1. a-SiO2 with 4.1 F atoms/nm², etch step (*O)2SiF2 + COF2(g) → (*O)SiF3 + *OCOF (COF2 breaking the Si-O back bond), at the Si that starts bonded to F at 1.56, F at 1.58, O at 1.60 and O at 1.61 Å, whose 1.61 Å bond breaks, 1.45 nm² cell: r2SCAN+rVV10 (remark: one patch of a glass that a learned potential made; one site of one small amorphous model; the surface is metastable, as it has a lower form) zero-point energy correction to the barrier relative to the adsorbed reactant -0.02 eV, zero-point vibrational energy (ZPVE) contribution to the transition state energy relative to isolated reactants 0.00 eV, zero-point contribution to the adsorption energy of the reactant 0.02 eV, ΔE_ZPE for forming the product from the separated reactants 0.04 eV
2. a-InGaZnO (In:Ga:Zn = 1:2:1), Zn atom (bonded to 4 O at 1.94 to 1.98 Å), defect-free, quenched sample 4: r2SCAN with semicore states (remark: such values missed their lab check; a learned potential made the glass) ⁶⁷Zn quadrupolar coupling constant C_Q 11.0 MHz
3. fluorinated β-Ga2O3(010), with 11.6 F per nm², ligand transfer F* + TiCl4 → Cl* + TiFCl3, which hands Cl to a top Ga atom (originally bonded to 3 F and 2 O; already with 1 Cl in place of as many F), 1.37 nm² cell: rev-vdW-DF2//r2SCAN+rVV10 (remark: not checked against measurements; the ligand ends on another atom; the surface is metastable, as it has a lower form) ΔE (separated reactants → separated products) -0.54 eV, desorption energy of the product molecule 0.37 eV
4. bare RuAl(110), Ti atom (in I3Ti; bonded to 3 I, and to 2 Ru and 2 Al of the surface) of reacted TiI4 (split into I3Ti (on Al and Ru) and I (on Al and Ru)), coverage 1.00 per nm²: r2SCAN on r2SCAN+rVV10 geometries (remark: other products may be lower) Ti Bader charge (ground state) 1.32 e, Bader charge of Ti with the core hole (hole charge included) 0.94 e, adsorbate Bader electron gain in the core-hole state (overstates charge transfer) 1.26
5. stack of La-doped HfO2/SiO2 on Si(001), interface 4, the lower (001) face of Si against SiO2: HISS (remark: one small model of the interface; the same calculation in HSE06 missed its lab check) valence band edge of Si relative to that of amorphous SiO2 4.20 eV, conduction-band discontinuity ΔEc, amorphous SiO2 minus Si 2.94 eV
6. Ru(0001)/a-Al2O3/Ru(0001), mean line of the regular O atoms 3 to 5.5 Å from the metal in the amorphous Al2O3 in a stack: PBEsol on r2SCAN geometries (remark: one small model of the interface; the stack has a lower, rebuilt form) atom-to-atom standard deviation σ of the O 1s chemical shift (initial state) 0.38 eV
7. alpha-Si3N4, Mn-on-Si substitution, on the 6c site with 4 N neighbours at a mean 1.74 Å: r2SCAN unpaired-electron count n_unp at a net charge of +1 2, unpaired-electron count n_unp at a net charge of 0 3, unpaired-electron count n_unp at a net charge of -1 4, unpaired-electron count n_unp at a net charge of -2 5, μ_Mn in the PAW sphere at defect charge state q = +1 1.93 μB, μ_Mn in the PAW sphere at defect charge state q = 0 2.79 μB
8. one fluorine atom incorporated on the cobalt sublattice of CoSi2 at 3.8 Å below the silicon-terminated (111) face, F relaxes off the site: rev-vdW-DF2 (remark: this method missed its lab check on pure metals; the thin clean slab is slightly more stable with its upper planes slid) energy to replace cobalt with fluorine, using ferromagnetic solid cobalt and gas-phase HF minus ½ H2 as reservoirs 2.60 eV
9. HexSH adsorbed on Si(100)-(2×1), with one H on each dimer atom, coverage 0.85 per nm², intact: ωB97M-V//r2SCAN+rVV10 (remark: not checked against measurements) adsorption energy, defined as E(adsorbate/surface) − E(surface) − E(free adsorbate) -0.59 eV
10. Si vacancy with added H near the interface of SiO2 on the polar faces of 4H-SiC, 3.2 Å into the 4H-SiC from interface 1, the Si face, (0001), of 4H-SiC against SiO2: TASK (remark: one site in one model; one charge is only metastable; the defect moves or rebonds away from this site; the same calculation in HSE06 missed its lab check) +2/+1 trap level above the valence band edge of 4H-SiC -0.35 eV
11. an O vacancy near the interface of amorphous ZrO2 on amorphous Al2O3, 1.8 Å into the amorphous ZrO2 from interface 1, at a site bonded to 4 Zr: HSE06 (remark: one site in one model; the glass itself may hold the carrier; this method missed its lab check; includes rebonding) vertical transition level relative to the a-ZrO2 valence band maximum, q = 0 → +1 3.44 eV, lattice relaxation energy following the vertical 0 → +1 transition 1.11 eV, mass-weighted displacement ΔQ between charge states +1 and 0 4.7 amu^½ Å
12. gas-phase reaction Al(CH3CH(CH3)O)(CH3)2 + cyclo[CH2SiH2CH2SiH2] → Al(CH2SiH2CH2SiH2OCH(CH3)2)(CH3)2, second reactant: a molecular model of a carbosilane ring of two Si; surface modeled: a low-k organosilicate: r2SCAN-D4//ωB97X-D3(BJ) (remark: not checked against measurements; the new group bends back onto the metal, which a surface may not allow; the bond is only partly broken in the product) ΔH of reaction at 298 K -124.2 kJ/mol
13. Cl-modified W(110) (7.1 Cl nm⁻² added to the bare surface), recoil ejection of Cl from the surface, kick along the outward normal to the Cl atom, which has 3 Cl-W bonds to the surface and is outermost, 0.85 nm² cell at 0 K, one trajectory after a recoil of 4.3 eV: r2SCAN molecular dynamics (remark: the fragment may still share charge with the slab where its flight was stopped) attractive force drawing Cl back to the surface after 10.65 fs 1.81 eV/Å, attractive force drawing Cl back to the surface after 23.43 fs 1.70 eV/Å, attractive force drawing Cl back to the surface after 38.42 fs 1.30 eV/Å, attractive force drawing Cl back to the surface after 53.03 fs 0.90 eV/Å, attractive force drawing Cl back to the surface after 73.34 fs 0.54 eV/Å, attractive force drawing Cl back to the surface after 96.33 fs 0.22 eV/Å
14. the Σ3 (441)/(225)[1-10] asymmetric tilt grain boundary in CsCl-type IrAl: LAK + Landauer transport (remark: the same calculation in r2SCAN missed its lab check on pure metals' clean boundaries; may not be converged) resistance-area product 10.2 fΩ m², mean probability of electron backscattering into the (441) grain for incidence from that grain 74.1 %, mean probability of electron backscattering into the (225) grain for incidence from that grain 74.3 %, Landauer conductance per unit area 0.07284 ×10¹⁵ S/m²
15. H at the coincidence interface of Rh(111) with N-terminated WC-type TaN(0001), most stable interstitial site, one solute atom per 1.00 nm², matched at 16:13 surface cells, rotated by 13.9°, TaN strained by 1.5% and 1.5%: r2SCAN (remark: not checked against measurements; an idealized interface, with no sites tried inside the TaN) segregation energy with respect to the interstitial solute in bulk Rh (negative if bound) -0.06 eV
16. CoSi (space group P2_13, cubic), randomly distributed substitutional Ge on Si sites, 3.1 per 100 lattice sites, or 6% of the Si sites: LDA on PBEsol geometries N(EF) 0.17 states/(eV atom)
17. the aqueous cleavage of the B-O bond of B(OH)2-OSi(OH)3 (a cluster model of borosilicate glass) by water (helped by H2PO4⁻), 3 further explicit waters, etchant at 1 mol/L, associative path: PBE0-D3(BJ)/SMD//B3LYP-D4 (remark: this method missed its lab check) Gibbs energy of activation at 25 °C taken as the largest increase from the reactants or any preceding minimum 24.1 kJ/mol, decadic logarithm of the Eyring–Polanyi rate per bond in s⁻¹ at 25 °C with etchant at 1 mol dm⁻³ 8.6
18. reaction Mo(cyclo[C(CHCH3)CHCHCHCHCH])(PhEt)* → Mo(PhEt)* + cyclo[C(CHCH3)CHCHCHCHCH]* on Mo(110), PhEt: ethylbenzene: harmonic transition-state theory on r2SCAN+rVV10//rev-vdW-DF2 (remark: the same calculation in rev-vdW-DF2 missed its lab check on barriers; the barrier may be far too high, as the path may not begin at the reactant's lowest pose) lg(k_fwd/s⁻¹) at 200 °C 3.4, lg(k_fwd/s⁻¹) at 300 °C 5.2, lg(k_fwd/s⁻¹) at 400 °C 6.5, base-10 logarithm of the per-site reverse rate constant in s⁻¹ at 300 °C and unit coverages 0.6
19. hydroxylated monoclinic ZrO2(-111), with 4.5 bridging OH per nm², reaction O-H* + MoO2Cl2 → O-MoO2Cl* + HCl, 1.33 nm² cell: ωB97M-V//r2SCAN+rVV10 (remark: not checked against measurements) reaction energy from the separated reactants to the adsorbed products -2.52 eV, reaction energy between isolated reactants and isolated products -1.94 eV, desorption energy E_des of the gas-phase product 0.59 eV
20. rutile TiO2, Ti vacancy, charge -3, spin 1/2, about C1 symmetry, nucleus: O with 3 Ti at 1.94 to 2.00 Å, 2.45 Å from the atom with the most spin: r2SCAN on HSE06 geometries (remark: this charge is never the stable one) ¹⁷O quadrupole coupling constant 1.50 MHz, spin density integrated over the atom's Voronoi cell 0.131 electrons
21. an isolated pair of neutral Mn and Rh atoms, lowest electronic state found, relative to the separate atoms: scalar-relativistic MP2 (remark: not checked against measurements) interaction energy at a separation of 0.7 Å 539.5 eV, interaction energy at a separation of 0.8 Å 303.5 eV, interaction energy at a separation of 0.9 Å 177.0 eV, interaction energy at a separation of 1 Å 105.1 eV, interaction energy at a separation of 1.1 Å 61.34 eV, interaction energy at a separation of 1.2 Å 34.62 eV
22. a single Ag adatom at a B step (with a triangular microfacet) of Cu(111): transition-state theory on PBEsol with r2SCAN+rVV10's prefactor (remark: the same calculation in r2SCAN+rVV10 missed its lab check on barriers; the prefactor is assumed, and may be tenfold off) kex,down per path (T = 25 °C) 1.5e+07 s⁻¹, kex,down per path (T = 100 °C) 1.4e+08 s⁻¹, kex,down per path (T = 250 °C) 1.9e+09 s⁻¹, kex,down per path (T = 400 °C) 8e+09 s⁻¹
23. ZnSe, Sn-on-Se substitution: DD-RSH-CAM r_min(Sn–Zn), charge state q = 0 2.56 Å, tin displacement from the lattice site in the 0 charge state 0.07 Å, r_min(Sn–Zn), charge state q = -1 2.49 Å, tin displacement from the lattice site in the -1 charge state 0.07 Å, r_min(Sn–Zn), charge state q = -2 2.46 Å, tin displacement from the lattice site in the -2 charge state 0.06 Å
24. gas-phase dissociative electron attachment e⁻ + NiF(acac) → Ni(acac) + F⁻, acac: acetylacetonato: r2SCAN-D4//ωB97X-D3(BJ) (remark: not checked against measurements) thermodynamic threshold energy at 0 K 1.51 eV
25. the gas-phase dissociation ZnEt2(PMe3)⁺ → ZnEt(PMe3)⁺ + C2H5: ωB97M-V//ωB97X-D3(BJ) (remark: not checked against measurements) D(0 K) 0.51 eV
26. VSi2 (space group P6_222, hexagonal), anti-site disordering, long-range order parameter 0.50, where 1 is ordered and 0 random: PBEsol (remark: the lattice partly rebuilt itself on relaxing; a cell changed shape, which a film might not allow) N(EF) 0.54 states/(eV atom), excess energy per atom over the defect-free crystal 0.354 eV per atom
27. bare cobalt(0001), tetrakis(dimethylamido)molybdenum adsorbed, 0.84 nm² cell: transition-state theory on optB88-vdW//r2SCAN+rVV10 (remark: not checked against measurements; crowded by its periodic images) activation energy for molecular desorption from the Arrhenius equation at 250 °C 2.62 eV, log10 k_des (k_des in s⁻¹) for desorption of the intact molecule at 150 °C -8.7, log10 k_des (k_des in s⁻¹) for desorption of the intact molecule at 250 °C -2.7, log10 k_des (k_des in s⁻¹) for desorption of the intact molecule at 350 °C 1.3, log10 k_des (k_des in s⁻¹) for desorption of the intact molecule at 450 °C 4.2
28. hydroxylated α-Al2O3(0001), with 15.3 bridging OH per nm², reaction O-MoCl4* + H2O → O-MoCl3(OH)* + HCl (co-reactant's ligand exchange; following O-H* + MoCl5 → O-MoCl4* + HCl; the grafted Mo is bonded to one O of the surface), 1.37 nm² cell: ωB97M-V//r2SCAN+rVV10 (remark: r2SCAN+rVV10 missed its lab check on barriers) Ea (relative to the adsorbed state) 0.91 eV, ETS − E(separated reactants) 0.19 eV, barrier for the back reaction of the adsorbed products 0.38 eV, overall barrier height, largest energy difference between any state and a later, higher one, counting desorption 0.98 eV
29. aqueous cleavage of the Si-Si bond of SiH(OSiH3)(SiH3)-SiH3 (a cluster model of silicon's native oxide) by HF, 3 further explicit waters, etchant at 1 mol/L, associative path: DLPNO-CCSD(T)/CBS//B3LYP-D4 plus ωB97M-V/SMD solvation (remark: this method missed its lab check) Gibbs energy of activation at 25 °C taken as the largest increase from the reactants or any preceding minimum 104.8 kJ/mol, decadic logarithm of the Eyring–Polanyi rate per bond in s⁻¹ at 25 °C with etchant at 1 mol dm⁻³ -5.6
30. Ni-terminated δ-Ni2Si(100) with a flat, clean surface, cut with its top layer 0.19 Å above the next (Si) layer, primitive surface cell: PBEsol + Boltzmann transport (remark: the same calculation in r2SCAN missed its lab check on pure metals) non-specularity 1 − p of electron scattering (0 if specular) 0.546, resistivity size-effect coefficient per surface, Δρ × t, thick-film limit, average over current directions 11.99 μΩ cm nm, one surface's contribution to (ρ − ρ0)d in a thick film with current along [010] 10.72 μΩ cm nm, one surface's contribution to (ρ − ρ0)d in a thick film with current along [001] 13.25 μΩ cm nm, non-specularity 1 − p of electron scattering, unrelaxed geometry (0 if specular) 0.516, excess resistivity × film thickness per surface, thick-film limit, assuming completely diffuse surface scattering 21.96 μΩ cm nm
31. the gas-phase dissociative ionization e⁻ + CHF2OCH3 → CH3OCHF⁺ + F + 2 e⁻, parent molecule: difluoromethyl methyl ether: CCSD(T)//ωB97X-D3(BJ) thermodynamic threshold energy at 0 K 12.13 eV
32. amorphous InGaZnO4 containing an H_i defect: r2SCAN (remark: a learned potential made the glass; not checked against measurements; the RPA puts such levels lower in energy; some of its traps are shallow in r2SCAN, and may ionise in a larger cell) σ of ε(+1/-1) over sites 0.19 eV, transition energy E(+1/-1), standard deviation over sites, after any downhill jump in each charge state 0.19 eV